Simulation summary

HISS run on oxygen vacancy (V_O) in amorphous indium tungsten zinc oxide with In:W:Zn = 3:1:2, E_F at the CBM, referenced to ½O₂ (remark: a learned potential made the glass; not checked against measurements; single trapped electrons weren't searched, and may be lower in hybrids) finished: formation energy standard deviation among defect sites, charge +2 = 0.55 eV
HSE06 (relaxed in HSE06) run on interstitial H in non-crystalline In-W oxide of metal ratio In:W = 5:1, E_F at the CBM, referenced to ½H₂ (remark: a learned potential made the glass; not checked against measurements; single trapped electrons weren't searched, and may be lower in hybrids) finished: formation energy standard deviation among defect sites, charge +1 = 0.24 eV, formation energy standard deviation among defect sites, charge -1 = 0.30 eV, σ(E_form) over sites (q = -1, hydride only at q = -1) = 0.29 eV
r2SCAN meta-GGA run on an O vacancy in amorphous SnO2, Fermi level at the conduction band minimum, against ½O2 (remark: a learned potential made the glass; not checked against measurements; some of its traps are shallow in r2SCAN, and may ionise in a larger cell; at some sites another trap is over 1 eV lower) finished: formation energy standard deviation among defect sites, charge 0 = 1.01 eV
HSE06 (relaxed in HSE06) run on oxygen vacancy (V_O) in amorphous indium hafnium oxide with In:Hf = 5:1, E_F at the CBM, referenced to ½O₂ (remark: a learned potential made the glass; not checked against measurements; some of its traps are shallow in r2SCAN, and may ionise in a larger cell) finished: formation energy standard deviation among defect sites, charge 0 = 0.48 eV
HSE06 (relaxed in HSE06) run on interstitial H in amorphous In-Y oxide (In:Y = 5:1), Fermi level at the conduction band minimum, against ½H2 (remark: a learned potential made the glass; not checked against measurements; some of its traps are shallow in r2SCAN, and may ionise in a larger cell) finished: formation energy standard deviation among defect sites, charge -1 = 0.32 eV
HISS run on amorphous indium gallium zinc oxide (In:Ga:Zn = 4:1:1 in atomic ratio) with interstitial chlorine, E_F at the CBM, referenced to ½Cl₂ (remark: a learned potential made the glass; not checked against measurements) finished: formation energy standard deviation among defect sites, charge -1 = 0.47 eV
HSE06 (relaxed in HSE06) run on interstitial O in non-crystalline In-Zn oxide of metal ratio In:Zn = 2:1, E_F at the CBM, referenced to ½O₂ (remark: a learned potential made the glass; not checked against measurements, and a related check on crystals missed) finished: formation energy standard deviation among defect sites, charge -2 = 0.29 eV
HSE06 hybrid DFT run on amorphous gallium zinc oxide (2:1 Ga:Zn) with one O replaced by F, E_F = E_C, with ½F₂ and ½O₂ as reference states (remark: a learned potential made the glass; not checked against measurements) finished: formation energy standard deviation among defect sites, charge +1 = 0.42 eV, formation energy standard deviation among defect sites, charge -1 = 0.51 eV
HISS run on amorphous indium gallium zinc oxide (In:Ga:Zn = 5:1:3 in atomic ratio) with interstitial oxygen, E_F at the CBM, referenced to ½O₂ (remark: a learned potential made the glass; not checked against measurements, and a related check on crystals missed) finished: formation energy standard deviation among defect sites, charge -2 = 0.39 eV
HISS run on interstitial H in non-crystalline In-Zn oxide of metal ratio In:Zn = 1:5, E_F at the CBM, referenced to ½H₂ (remark: a learned potential made the glass; not checked against measurements; some of its traps are shallow in r2SCAN, and may ionise in a larger cell) finished: formation energy standard deviation among defect sites, charge -1 = 0.35 eV
HSE06 hybrid DFT run on single H substituting for one O in amorphous In–Nb oxide of composition In:Nb = 5:1, E_F = E_C, with ½O₂ and ½H₂ as reference states (remark: a learned potential made the glass; not checked against measurements; single trapped electrons weren't searched, and may be lower in hybrids) finished: formation energy standard deviation among defect sites, charge +1 = 0.21 eV
r2SCAN meta-GGA run on V_O+H defect, one H occupying the O vacancy, in amorphous In₂O₃ (cells of 150 atoms), E_F = E_C, with ½O₂ and ½H₂ as reference states (remark: a learned potential made the glass; not checked against measurements) finished: formation energy standard deviation among defect sites, charge +1 = 0.29 eV
HSE06 hybrid DFT run on an O vacancy in amorphous In-Al-Zn oxide (In:Al:Zn = 3:1:2), Fermi level at the conduction band minimum, against ½O2 (remark: a learned potential made the glass; not checked against measurements; some of its traps are shallow in r2SCAN, and may ionise in a larger cell) finished: formation energy standard deviation among defect sites, charge 0 = 0.83 eV
HSE06 (relaxed in HSE06) run on oxygen vacancy (V_O) in amorphous tin zinc oxide with Sn:Zn = 1:2, E_F at the CBM, referenced to ½O₂ (remark: a learned potential made the glass; not checked against measurements) finished: formation energy standard deviation among defect sites, charge +2 = 0.86 eV
r2SCAN meta-GGA run on an O vacancy in amorphous In-Sn-Zn oxide (In:Sn:Zn = 3:1:2), Fermi level at the conduction band minimum, against ½O2 (remark: a learned potential made the glass; not checked against measurements) finished: formation energy standard deviation among defect sites, charge +2 = 0.49 eV
HISS run on single H substituting for one O in amorphous In–Sc oxide of composition In:Sc = 5:1, E_F = E_C, with ½O₂ and ½H₂ as reference states (remark: a learned potential made the glass; not checked against measurements; some of its traps are shallow in r2SCAN, and may ionise in a larger cell; at some sites another trap is over 1 eV lower) finished: formation energy standard deviation among defect sites, charge -1 = 0.55 eV